Simulation summary

## bare (110)-oriented tungsten surface, surface W atom (bonded to 10 W, and to O and C of the adsorbate; level with the adsorbate-free surface's top heavy atom; one of 3 alike) beside intact adsorbed tricarbonyl(2,3-dimethylbutadiene)ruthenium, coverage 0.88 per nm²
PBEsol ΔSCF on r2SCAN+rVV10 geometries results
remark: its lab check passed, but had no case like this; at best metastable, as a reacted form is lower
core-level W 4f7/2 binding energy (from the Fermi level, calibrated to one measured line): 31.38 eV
core-level W 4f7/2 binding-energy shift (relative to the substrate's own line): -0.01 eV